| formula | space group | system | method | remark | energy per atom referenced to the Cm atomic arrangement [meV/atom] |
|---|---|---|---|---|---|
| Ga2Te2ClBr | P-1 | P-1 order with 50% unlike pairs | GAM | doubtful: it includes the strain energy of another functional's geometry | -0.023 |
| BaAg2SiS3Se | No. 4 | - | rSCAN | doubtful: it includes the strain energy of another functional's geometry | 0.036 |
| SrVSbO6 | P-1 | P-1 order with 33% unlike pairs | SCAN+rVV10 | doubtful: it includes the strain energy of another functional's geometry | -43.69 |
| ordered Mg0.5Zn0.5S | No. 1 | P1 configuration | HSE06 | - | 1.756 |
| Cd2Zn2Hg2S3Se3 | No. 1 | ordered P1 structure with 75% unlike-atom pairs | HSE12s | doubtful: it includes the strain energy of another functional's geometry | -10.05 |
| ordered InAs0.5P0.5 | No. 31 | - | GFN1-xTB (tight binding) | - | 1.330 |
| AuZnInSe3 | Cc | P1 order with 71% unlike pairs | r²SCAN | doubtful: it includes the strain energy of another functional's geometry | -1.447 |
| tantalum vanadium boride TaV3B4 | No. 8 | Imm2 configuration | LDA | doubtful: it includes the strain energy of another functional's geometry | 0.040 |